Calculated properties

| Crystal | Symmetry | System | Functional | Remark | Defect formation energy [eV] |
|---|---|---|---|---|---|
| Pt2Cu3Zn3 | Pmmm, No. 47 | neutral copper monovacancy (V_Cu) (next to 2 Cu, 4 Pt and 6 Zn), 32-atom cell, from the pure elements | HSE06 hybrid DFT | doubtful: it includes the strain energy of another functional's geometry | 0.9 |
| Cu2InAlS2Se2 | C2, No. 5 | neutral copper monovacancy (V_Cu) (site 1 of 2), 32-atom cell, from the pure elements | DFT-LDA | doubtful: it includes the strain energy of another functional's geometry | 0.8 |